Simulation summary

Formula, Space group, System, Functional, Result
Sc-Zr-Ga compound ScZrGa4, No. 44, -, r2SCAN, quadrupole coupling size (Zr) 16.3 MHz; highest NQR line (Zr) 4.79 MHz
In2CrSnBr6 (indium chromium tin bromide), No. 2, -, r²SCAN+U+rVV10, electron mass (at 28° from [11−1]) 4.5 m_e; electron mass (at 20° from [111]) 15 m_e; electron mass (at 19° from [1−1−1]) 20 m_e
LiInP2O7, P21, -, r2SCAN, electron mass (along b) 0.52 m_e; electron mass (at 4° from [10−1]) 0.55 m_e; electron mass (at 24° from the normal to the bc plane) 0.60 m_e
Ti8MoSb2, Immm, 121Sb Mössbauer spectrum, r2SCAN, isomer shift against InSb (Sb) 2.80 mm/s; quadrupole coupling (Sb) -1.84 mm/s; field gradient Vzz (Sb) 4.19 ×10²¹ V/m²; field gradient's asymmetry (Sb) 0.70
Pr-Mn-Sn compound Pr3Mn4Sn4, No. 71, -, r2SCAN, mean Bader charge (Pr) 1.38 e; mean Bader charge (Mn) 0.24 e; mean Bader charge (Sn) -1.28 e
CoNi7, P-6m2, -, r2SCAN, bulk modulus 219 GPa
NiCoS4 (nickel cobalt sulfide), No. 10, -, r²SCAN+rVV10, net magnetic moment 0.0 μB per atom
Ca-Ru-Cu compound CaRuCu, No. 74, -, r2SCAN, absorption of a small sphere in water (400 to 700 nm) 16 μm²/μm³; absorption of a small sphere in water (700 to 1350 nm) 4.1 μm²/μm³
Ti-Rh-Ir compound Ti4Rh3Ir, No. 123, -, r2SCAN, permittivity at 633 nm (ε1) 2.7; permittivity at 633 nm (ε2) 23
V3O4F2, No. 2, -, r²SCAN+U, mean electron effective mass 2.90 electron masses
Y-Ru-Al compound Y3Ru4Al12, No. 194, -, r2SCAN, magnetisation 0.027 T; spin polarisation at Fermi level 4 %
Ca-Rh-Ir-Sn compound Ca2Rh3IrSn4, No. 115, -, r2SCAN, interband ε2 (0.5 eV) 90; interband ε2 (0.75 eV) 47; interband ε2 (1 eV) 38; interband ε2 (1.25 eV) 27; interband ε2 (1.5 eV) 21; interband ε2 (2 eV) 12
monoclinic FeNbO4, P2/c, -, r²SCAN+U, bulk over shear modulus 2.55; longitudinal sound speed 7.56 km/s; transverse sound speed 3.84 km/s; mean sound speed 4.30 km/s; Debye temperature 577 K; minimum lattice thermal conductivity 1.7 W/(m K)
Mg6RhSb2 (magnesium rhodium antimonide), No. 189, -, r2SCAN, wavelength (dip in reflectance) 420 nm; reflectance (dip in reflectance) 39 %
C12H19BO3, P-1, -, r²SCAN+rVV10, mean Bader basin volume (C) 9.5 Å³; mean Bader basin volume (H) 6.2 Å³; mean Bader basin volume (B) 2.0 Å³; mean Bader basin volume (O) 16.7 Å³
Ba2BiCoO6 (barium bismuth cobalt oxide), No. 139, -, r²SCAN+U, electron density of states mass 0.56 m_e; effective density of conduction states at 300 K 1.1e+19 per cm³; distance to the next conduction band of its spin 0.75 eV; hole mass 0.74 m_e; hole density of states mass 0.90 m_e; effective density of valence states at 300 K 2.1e+19 per cm³